{"compound": "wurtzite AlN", "space_group": "P63mc", "system": "Ca_Al-Zn_Al associate, charge +1, spin 3/2, about Cs symmetry, nucleus: Al with 4 N at 1.86 to 1.90 Å, 1.9 Å from the atom with the most spin, mean of 2 alike, the lower in isotropic coupling's size of 2 such", "method": "r2SCAN on HSE06 geometries", "remark": "a state with opposed spins is lower; the ground state is unsure", "²⁷Al quadrupolar coupling constant [MHz]": 5.77, "atomic spin population (Voronoi partitioning) [electrons]": -0.005}
{"compound": "alpha-Al2O3", "space_group": "R-3c", "system": "C on Al's site next to Ga on Al's site, charge +3, spin 1, about C1 symmetry, nucleus: Al with 6 O at 1.83 to 2.00 Å, 3.26 Å from the atom with the most spin", "method": "DFT-HSE06", "remark": "the sign means little, as η is near 1", "²⁷Al quadrupolar coupling constant [MHz]": -3.04, "quadrupolar asymmetry parameter η_Q": 0.94}